| Formula | System | Method | Remark | ΔΔE_TS (covered − clean, each vs. gas phase) [eV] |
|---|---|---|---|---|
| the reaction SiH3N(CH3)2* → SiH2N(CH3)2* + H* on Si-terminated TaSi2(10-12) precovered with 15.7 F per nm² | 1.53 nm² cell | optB88-vdW//rev-vdW-DF2 | the same calculation in rev-vdW-DF2 missed its lab check on clean surfaces' barriers; the layer has a lower arrangement that the search missed; the barrier may be too high, as the path starts above the reactants' lowest state; the surface itself rearranges; counts from the reactant's rearranged layer; the top may be too high, as its layer is in a higher form than the reactant's; the search may have missed a lower arrangement of the layer; may include a further rebuilding of the surface; it binds differently on the clean surface | 1.37 |
| reaction Co(acac)2* + H* → Co(acac)* + Hacac* on Si-terminated CoSi2(111) precovered with 8.1 H per nm² | 1.49 nm² cell, Hacac: acetylacetone (enol), acac: acetylacetonate | RPBE//rev-vdW-DF2 | the layer has a lower arrangement that the search missed; the barrier may be too high, as the path starts above the reactants' lowest state; DFT didn't follow the whole path; the clean surface's cell may differ in width; the clean surface's value is doubtful | 0.55 |
| reaction Rh(CH2CHCHCH2)(Cp)* → Rh(CH2CHCHCH)(Cp)* + H* on Rh(111) precovered with 10.2 O per nm² | 1.57 nm² cell | r²SCAN+rVV10//rev-vdW-DF2 | the same calculation in rev-vdW-DF2 missed its lab check on clean surfaces' barriers; the slab's lower magnetic state isn't used; it binds differently on the clean surface | 2.23 |
| reaction SiH3CH3* → CH3* + SiH3* on Ni-terminated δ-Ni2Si(100) (axes b < a < c) precovered with 5.7 CO per nm² | 1.05 nm² cell | optB88-vdW//rev-vdW-DF2 | the same calculation in rev-vdW-DF2 missed its lab check on clean surfaces' barriers; the layer rearranges into a higher form than its reference, and a lower one may exist; only an estimate, as no saddle converged; the clean surface's value is doubtful | 1.24 |
| reaction Ni(CH2CHCH2)(Cp)* → Ni(Cp)* + CH2CHCH2* on Ni/Si-terminated NiSi(111) precovered with 3.5 CH3 per nm² | 1.16 nm² cell | r²SCAN+rVV10//rev-vdW-DF2 | the same calculation in rev-vdW-DF2 missed its lab check on clean surfaces' barriers; the layer rearranges into a higher form than its reference, and a lower one may exist; DFT didn't follow the whole path; it binds differently on the clean surface | 0.89 |
| reaction Ru(cymene)(tmm)* → Ru(cyclo[C(C(CH3)2)CHCHC(CH3)CHCH])(tmm)* + H* on Ru(0001) precovered with 1.9 tmm per nm² | 1.59 nm² cell, cymene: p-cymene, tmm: trimethylenemethane | optB88-vdW//rev-vdW-DF2 | the same calculation in rev-vdW-DF2 missed its lab check on clean surfaces' barriers; the barrier may be too high, as the path starts above the reactants' lowest state; it binds differently on the clean surface | 1.58 |
| AlH(CH₃)₂* dissociation into Al(CH₃)₂* and H* on Al-terminated Al₃Ti(110) with 8.6 preadsorbed Br atoms per nm² | 1.4 nm² cell | rev-vdW-DF2 | this method missed its lab check on clean surfaces' barriers; the layer has a lower arrangement that the search missed; the surface itself rearranges; counts from the reactant's rearranged layer; may include a further rebuilding of the surface; a lower path, on which other bonds change too, may exist; it binds differently on the clean surface | 0.55 |
| the reaction MoOCl4* → MoCl4* + O* on Si-terminated tetragonal MoSi2(112) precovered with 16.9 Si per nm² | 1.24 nm² cell | rev-vdW-DF2 | this method missed its lab check on clean surfaces' barriers; the layer has a lower arrangement that the search missed; the surface itself rearranges; counts from the reactant's rearranged layer; only an estimate, as no saddle converged; the clean surface's value is doubtful | 0.01 |